1. TiRh3, (111) film, ca. 13 Å thick, outermost rhodium exchanged for iridium: LDA electron work function 4.9 eV
2. (11-20) V3Cr4 surface (R3m), 6.1 Å thick film: HSE06 electron work function 4.9 eV
3. Hf3Ti2S4Se6, Ga substituting for Ti (next to 1 S and 5 Se) in a sheet, 1 in 4: HSE06 (remark: doubtful) electron work function 6.4 eV
4. (1 0 0) SrIrGe3 surface (I4mm), 11.1 Å thick film: r²SCAN+SOC electron work function 3.9 eV
5. (1 0 1) Ta2Al surface (I4/mcm), 9.9 Å thick film: WC electron work function 4.0 eV
6. BiTeS (C2/m), (010) surface, 8.5 Å film: r2SCAN (remark: doubtful) electron work function 4.5 eV
7. (1 0 0) Ti4Co surface (I4/m), 7.0 Å thick film: HSE06 electron work function 3.7 eV
8. (0001) MnIr2Al4 surface (R-3m), 13.4 Å thick film: PBEsol+SOC electron work function 4.2 eV